First-principles data

Q: What does r²SCAN give for Pt dissolved interstitially in a-SiCN:H with 39% H (in the 0 charge state, mean over the most stable site of each cell) (remark: this method missed its lab check; the glass is a bond-switching model)?
A: The d<sub>min</sub>(Pt–X), X = any neighbouring atom is 1.87 Å.